[DFT-r2SCAN] Ti3W3Al2C4 (P-3m1): mean density of states in a window of roughly ±0.4 eV centred on E_F = 0.330 states/eV per atom